DFT results

[vdW-DF2] Ba2Al(010) surface (No. 12), d_slab = 4.5 Å: density of states within about 0.2 eV of the Fermi energy = 1.877 states/eV per atom
[PBEsol] Be2Zn3SSe4 (Cm): calculated E_gap = 2.16 eV
[HSE06] MgCu2GeSe4(100) surface (No. 121), d_slab = 5.7 Å: EA = 3.28 eV
[HSE06] B2 nickel monoaluminide (No. 221), Ag atom occupying an Al lattice site, 1 out of 16: density of states within about 0.4 eV of the Fermi energy = 0.308 states/eV per atom
[r2SCAN] Sc2Mn3Zn3Cd (No. 8): cell volume per atom = 15.0 Å³/atom
[SCAN+rVV10] IrCo6Ni5 (Cmmm): density of states within about 0.4 eV of the Fermi energy = 0.839 states/eV per atom, DOS spin polarization near E_F = -56.16 %, highest spin magnetic moment among all atomic sites = 1.992 μB
[rev-vdW-DF2] Mg2Rh(10-10) surface (No. 189), d_slab = 12.9 Å (remark: doubtful: it includes the strain energy of another functional's geometry): specific surface energy = 1.28 J m-2
[PBEsol] MoNi2Si2 (P4/mbm), neutral Ni-on-Mo antisite, 30-atom cell, from the pure elements: E_form = 0.53 eV
[PBEsol] SrMo4W2S8 (P-1): formation energy = -0.93 eV per atom
[PBEsol] Co2NiPd2Si10 (Immm): calculated E_gap = 0.00 eV
[HSE06] Co3NiAg2Sb8 (No. 8): formation energy = 0.07 eV per atom
[r2SCAN] YFeF6 (Fm-3m), (001) surface, 8.2 Å film: EA = 6.01 eV